First-principles data

Compound  Space group  Case  Functional  Remark  CBM effective mass [m₀]  measured
Cs2PbGeI6  Fm-3m, cubic  -  vdW-DF-cx  -  0.11  -
Rb4ZnHgCl8  Pm  -  DFT-r2SCAN  -  0.90  -
Ga2AlP2As  Imm2, orthorhombic  -  PBEsol+D3(BJ)  doubtful  0.34  -
HfTi3O8  Cm, monoclinic  at 20 GPa  DFT-PBE  doubtful  2.20  -
CsRbGe2Cl6  Pm  -  DFT-PBE  doubtful  0.87  -
Lu2ScAlO6  I4/m, tetragonal  -  DFT-PBE  -  0.91  -
AgInSSe  Cc, monoclinic  -  mBJ  -  0.18  -
ScGaAl2O6  R3, rhombohedral  -  DFT-PBE  -  0.43  -
HfGeSi4N8  R3m, rhombohedral  -  TPSS  -  0.33  -
Cs2Se5  P212121  -  DFT-PBE  doubtful: the k-points may have missed a band edge, or a crossing of bands  1.19  -
GeSi7C8  R3m, rhombohedral  -  DFT-PBEsol  -  0.45  -
PbZnSeTe  R3m  -  PW91  -  0.22  -
WMoTe4  P-6m2  at 3 GPa  rev-vdW-DF2  -  0.40  -
Hf3ZrSe8  P-42m  -  DFT-PBE  -  0.38  -
KCuO  I4/mmm  -  r2SCAN+D3(BJ)-ATM+SOC  doubtful  0.55  -
Cd4HgZnS6  Cm, monoclinic  at 3 GPa  DFT (LDA)  -  0.08  -
CsLiSO  P3m1, trigonal  -  DFT-r2SCAN  -  0.68  -
Al2GeSiO7  Cm, monoclinic  -  DFT-PBE  -  0.45  -
ZrSiC2  R3m, rhombohedral  -  LDA (VWN)  -  0.49  -
AgCu3O2  Cmce  +2% biaxial strain in the (001) plane  DFT-PBE  -  1.91  -
LiPb2ReO6  Fm-3m, cubic  -  DFT-PBE  -  0.73  -
Cs4BaBr6  R-3c, rhombohedral  +1.2% uniaxial strain along [11-20]  DFT-PBEsol  -  0.35  -
4H-Si  -  +2% biaxial strain in the (11-20) plane  DFT-PBEsol  doubtful: the gap is so narrow that the bands may be inverted  0.31  unstrained Si (phase not stated): electron mass = 0.19 m_e (light electrons (smaller of two masses))
YAlO3  R-3c, rhombohedral  -  LAK  -  1.03  -
Sn2S3Se  P3m1, trigonal  +1% biaxial strain in the (0001) plane, other dimensions held  PBE+D3(BJ)  -  0.36  -
AgAlO2  P63/mmc  +1.5% biaxial strain in the (0001) plane, other dimensions held  DFT-r2SCAN  -  0.52  -
W4S7Se  Pm  +0.5% uniaxial strain along [010]  rev-vdW-DF2  doubtful  0.62  -
sulvanite Cu3NbS4  P-43m, cubic  -  DFT-PBE  -  1.27  -
In2Ga3Al3N8  Pm, monoclinic  -  PBEsol+D3(BJ)  -  0.19  -
Mo2Se3Te  P3m1, trigonal  -0.75% biaxial strain in the (0001) plane  DFT-r2SCAN  -  0.50  -
In3GaSe4  P3m1, trigonal  +0.5% uniaxial strain along [0001]  PBE+D3  -  0.08  -
Zr3Si5C8  P3m1  -  DFT (LDA)  -  0.85  -